Simulation summary

DFT (r2SCAN) run on YScGaN3 in Imm2, on the lattice of YScAlN3 finished: average distance from each atom to its closest neighbor = 2.174 angstrom, mean distance d_avg of the 6 nearest atoms from the Ga site = 2.221 angstrom
DFT-PBEsol run on tetragonal Pb2InSbO6 in P4/mmm, at the lattice parameters of Pb2GaSbO6 finished: average distance from each atom to its closest neighbor = 2.094 angstrom, mean distance d_avg of the 6 nearest atoms from the In site = 2.021 angstrom
DFT-PBE run on monoclinic HfSi5N8 in Pm, at the lattice parameters of GeSi5N8 finished: average distance from each atom to its closest neighbor = 1.729 angstrom, mean distance d_avg of the 4 nearest atoms from the Hf site = 1.946 angstrom
DFT-PBEsol run on YSc4InN6 in Cm, +2.4% shear strain between [010] and [001] finished: average distance from each atom to its closest neighbor = 2.228 angstrom, shortest Sc–neighbor distance in the first coordination shell = 2.176 angstrom, maximum distance from Sc to its first-shell neighbors = 2.353 angstrom
DFT-PBEsol run on monoclinic ordered Hf0.5Ti0.5O2 in P21, biaxially strained by -2.25% in the (001) plane, cell otherwise fixed finished: average distance from each atom to its closest neighbor = 1.964 angstrom, shortest Hf–neighbor distance in the first coordination shell = 1.992 angstrom, maximum distance from Hf to its first-shell neighbors = 2.175 angstrom
DFT-PBE run on trigonal Mg3Cd3S5Se in P3m1, [1-100]–[11-20] shear strain: +6.75% finished: average distance from each atom to its closest neighbor = 2.512 angstrom, shortest Mg–neighbor distance in the first coordination shell = 2.461 angstrom, maximum distance from Mg to its first-shell neighbors = 2.599 angstrom
PBE+D3(BJ) run on trigonal Sn3SSe5 in P3m1, at the lattice parameters of Pt3SSe5 finished: average distance from each atom to its closest neighbor = 2.619 angstrom, mean distance d_avg of the 6 nearest atoms from the Sn site = 2.625 angstrom
DFT-PBE run on MnP-type iron monoarsenide in Pnma, [001]–[100] shear strain: +1.2% finished: average distance from each atom to its closest neighbor = 2.336 angstrom, shortest As–neighbor distance in the first coordination shell = 2.326 angstrom, maximum distance from As to its first-shell neighbors = 2.512 angstrom
PBE+D3(BJ) run on monoclinic HfPtSe4 in P2/m, biaxially strained by +2% in the (100) plane, cell otherwise fixed finished: average distance from each atom to its closest neighbor = 2.584 angstrom, shortest Se–neighbor distance in the first coordination shell = 2.557 angstrom, maximum distance from Se to its first-shell neighbors = 2.687 angstrom
DFT-PBE run on tetragonal Ca2HfSnO6 in I4/m, at the lattice parameters of Sr2HfSnO6 finished: average distance from each atom to its closest neighbor = 2.184 angstrom, mean distance d_avg of the 8 nearest atoms from the Ca site = 2.719 angstrom
DFT (r2SCAN) run on hexagonal indium tribromide in P63/m, at the lattice parameters of LaBr3 finished: average distance from each atom to its closest neighbor = 3.011 angstrom, mean distance d_avg of the 9 nearest atoms from the In site = 3.109 angstrom
DFT-PBEsol run on cubic ordered InAs0.25Sb0.75 in P-43m, at the lattice parameters of Ga4AsSb3 finished: average distance from each atom to its closest neighbor = 2.550 angstrom, mean distance d_avg of the 4 nearest atoms from the In site = 2.600 angstrom
DFT-PBEsol run on W6MoN7 in P-6m2, +3% biaxial strain in the (11-20) plane, other dimensions held finished: average distance from each atom to its closest neighbor = 2.200 angstrom, shortest N–neighbor distance in the first coordination shell = 2.156 angstrom, maximum distance from N to its first-shell neighbors = 2.380 angstrom
DFT-PBEsol run on orthorhombic ordered AlP0.25As0.75 in Amm2, [001]–[010] shear strain: +1.8% finished: average distance from each atom to its closest neighbor = 2.415 angstrom, shortest Al–neighbor distance in the first coordination shell = 2.383 angstrom, maximum distance from Al to its first-shell neighbors = 2.472 angstrom
DFT-PBEsol run on tetragonal Cs2PbSnI6 in P4/m, biaxially strained by -3.6% in the (001) plane, cell otherwise fixed finished: average distance from each atom to its closest neighbor = 3.201 angstrom, shortest Cs–neighbor distance in the first coordination shell = 3.757 angstrom, maximum distance from Cs to its first-shell neighbors = 4.126 angstrom
DFT (r2SCAN) run on tetragonal PbCuPF in P4/mmm, at the lattice parameters of SnCuPF finished: average distance from each atom to its closest neighbor = 2.246 angstrom, mean distance d_avg of the 2 nearest atoms from the Pb site = 2.246 angstrom